Simulation summary

La2Cu2O5(0 1 0) [Pbam, no. 55], 15.6 Å slab by HSE06 (remark: doubtful: it includes the strain energy of another functional's geometry) => surface energy γ 0.52 J/m^2
NaBeSb [P63/mmc], Ge substituting for Sb, 1 in 8 by HSE06 (remark: doubtful: it includes the strain energy of another functional's geometry) => substitutional energy 1.70 eV
Ba3Pd7In2 [C2/m], Pb substituting for In, 1 in 6 by HSE06 => mean density of states in a window of roughly ±0.4 eV centred on EF 0.336 states/eV per atom
Ga2Al2NP3(11-20) [R3m, no. 160], 7.3 Å slab by HISS => calculated Eg 2.63 eV
Pd7Au2 [P-31m, no. 162], neutral palladium antisite on the gold site, 27-atom simulation cell by vdW-DF3-opt2 => mean density of states in a window of roughly ±0.4 eV centred on EF 1.536 states/eV per atom
MgCu6Al [P-6m2], neutral Mg-on-Cu antisite (site 1 of 2), 24-atom cell, from the pure elements by r2SCAN => ΔEf 0.58 eV
ordered Rb0.8K0.2H(11-20) [R-3m, no. 166], 8.3 Å slab by SevenNet-0 (machine-learned potential) => surface energy γ 0.28 J/m^2
TaMo2Se2Te4 [P3m1, no. 156] by SCAN+rVV10 => mean density of states in a window of roughly ±0.4 eV centred on EF 0.484 states/eV per atom
TlCuPSe3 [P21/c, no. 14], indium-for-thallium substitution, 1 of 8 replaced by BEEF-vdW (remark: doubtful: it includes the strain energy of another functional's geometry) => substitutional energy 0.35 eV
ZrSn2S2Se4 [C2/m, no. 12], free-standing 2D crystal, 1 layer thick by HISS => electron affinity (EA) 5.43 eV
Rh3NiAl4 [P4/mmm, no. 123], copper-for-rhodium substitution (14-fold site), 1 of 12 replaced by r2SCAN+rVV10 => mean density of states in a window of roughly ±0.4 eV centred on EF 0.334 states/eV per atom
LaPt2SnP [Cmme, no. 67], arsenic-for-phosphorus substitution, 1 of 6 replaced by mBEEF (remark: doubtful: it includes the strain energy of another functional's geometry) => substitutional energy -0.02 eV
CaCu2Al [R-3m, no. 166] by PBEsol => wavenumber of the lowest-lying optical phonon at the Brillouin zone centre (negative if imaginary) 116.0 1/cm
HfSn2S3Se3 [P3m1, no. 156], arsenic-for-sulfur substitution (site 2 of 3), 1 of 12 replaced by rMS-RPBEl (remark: doubtful: the moment doesn't fit the electron count, so bands are partly filled on this k-mesh) => total magnetization of the cell 0.778 Bohr magnetons, maximum atom-resolved spin moment 0.161 Bohr magnetons
ZnTe [P6422], Sc substituting for Zn, 1 in 12 by HSE06 => calculated largest eigenvalue gap in the neighborhood of the Fermi level 1.347 eV, calculated highest occupied to lowest unoccupied eigenvalue gap 0.000 eV; vs experimental value: undoped ZnTe (sphalerite, F-43m): band gap = 2.25 eV (at Γ)
Sc2InAlN4(1 1 0) [P4/mmm, no. 123], 8.9 Å slab by HSE12 => calculated Eg 1.83 eV
Y3Co2, (0001) film, about 12 Å thick, with Er for the outermost Y by PBEsol => WF 2.54 eV
Ir3PtNi4Si8 [Pm, no. 6], neutral interstitial nickel, relative to the pure elements, supercell of 32 atoms by r2SCAN => ΔEf 0.28 eV
HfPd2Si2 [I4/mmm, no. 139] by r2SCAN => a 3.907 Å, lattice parameter c 10.22 Å, density 9.529 g/cm³, mean nearest-neighbor separation 2.465 Å, shortest interatomic distance 2.250 Å
InSbSe3, lead-for-indium substitution in a sheet, 1 of 4 replaced by HSE06 => calculated largest eigenvalue gap in the neighborhood of the Fermi level 0.676 eV, calculated highest occupied to lowest unoccupied eigenvalue gap 0.000 eV
PtSi2(1 1 0) [Pnnm, no. 58], 12.3 Å slab by HSE12+SOC (remark: doubtful: it includes the strain energy of another functional's geometry) => surface energy γ 1.46 J/m^2
La8SiBi5 [I-4], neutral O interstitial, 28-atom cell, from the pure elements by r2SCAN => ΔEf -4.95 eV
hcp Co [P63/mmc] by LDA (remark: doubtful) => average vF 3.315 10⁵ m/s
In6GaP3Sb4 [Cm, no. 8] by r2SCAN => enthalpy of formation -0.24 eV per atom
CdHg3Mg2O6 [P1] by r2SCAN => enthalpy of formation -1.29 eV per atom
Ir4YBiO12 [C2/m, no. 12] by MACE-MPA-0 (machine-learned potential) => transverse wave speed cT in a polycrystalline solid 2.225 km/s, θD from the mean sound velocity 316.0 K
NiWO4 [P21/c], (001) surface, 7.5 Å film by PBEsol (remark: doubtful: the cell's symmetry or starting geometry may have kept it from a lower structure) => calculated Eg 0.41 eV; vs experimental value: bulk NiWO4 (wolframite, P2/c): band gap = 2.97 eV
Co2PtNi [P4/mmm, no. 123], neutral cobalt antisite on the nickel site, 32-atom simulation cell by PBEsol+DMFT => largest persistent d-electron local moment in the paramagnet 1.177 Bohr magnetons, largest unscreened (instantaneous) d-shell local moment 1.744 Bohr magnetons
HgGa2Se2, (010) slab, approximately 9 Å in thickness, {11-20}-oriented in the parent hexagonal frame, tellurium in place of the outermost selenium by r2SCAN => VBM depth below vacuum 4.91 eV
MgSiO3 post-perovskite [Cmcm], (110) surface, 5.2 Å film by r2SCAN+rVV10 => VBM depth below vacuum 7.09 eV
Ta2Rh3 [Fdd2], neutral O interstitial, 30-atom cell, Rh-rich by SOGGA (remark: doubtful: it includes the strain energy of another functional's geometry) => ΔEf -1.75 eV
Hf2Ni2GaBi [I-42d, no. 122] by PET-OMat-S (machine-learned potential) (remark: without LO-TO splitting) => ω_max(Γ) 240 1/cm